DFT results

ZrGe2O6 (space group P-31m)
functional: r²SCAN with independent particles and HSE06's gap, at long wavelengths
IPA birefringence Δn(0) in the static limit: 0.001
long-wavelength refractive index (IPA): 1.97

Ca2Cu3O5 (space group Cmmm)
functional: r²SCAN+U with independent particles and r²SCAN+U's gap, at long wavelengths
IPA birefringence Δn(0) in the static limit: 0.864
long-wavelength refractive index (IPA): 2.52

Cu2ZnGeTe2S2 (space group P21212)
functional: r²SCAN+rVV10 with independent particles and HSE06's gap, at long wavelengths
IPA birefringence Δn(0) in the static limit: 0.310
long-wavelength refractive index (IPA): 3.19

Ag3TaTe2Se2 (space group Cmm2)
functional: r²SCAN+rVV10 with independent particles and HSE06's gap, at long wavelengths
IPA birefringence Δn(0) in the static limit: 0.066
long-wavelength refractive index (IPA): 2.60

CaCuO7V2 (space group P2/c)
functional: r²SCAN+U with independent particles and r²SCAN+U's gap, at long wavelengths
IPA birefringence Δn(0) in the static limit: 0.230
long-wavelength refractive index (IPA): 2.13

ordered Mg0.5Zn0.5O (space group Pna21)
functional: r²SCAN with independent particles and HSE06's gap, at long wavelengths
IPA birefringence Δn(0) in the static limit: 0.010
long-wavelength refractive index (IPA): 1.77

Fe2O5Ti (space group Cmcm)
functional: r²SCAN+U with independent particles and r²SCAN+U's gap, at long wavelengths
IPA birefringence Δn(0) in the static limit: 0.010
long-wavelength refractive index (IPA): 2.35
measured: refractive index 2.39 (pseudobrookite, at 589 nm)

InN2Y (space group Pna21)
functional: r²SCAN with independent particles and HSE06's gap, at long wavelengths
IPA birefringence Δn(0) in the static limit: 0.025
long-wavelength refractive index (IPA): 2.40